Computed values

dicesium disulfide (Cs2S2) (Immm) was studied in r2SCAN+rVV10, where its density ρ equals 3.30 g/cm3, its energy relative to competing phases equals 12 meV per atom and its energy of cohesion equals 3.08 eV/atom. In the lab, it shows a density of 3.83 g/cm³.
GaCr8Te16 (R-3m) was studied in r2SCAN+rVV10, where its net magnetization equals 0.00 μB per atom.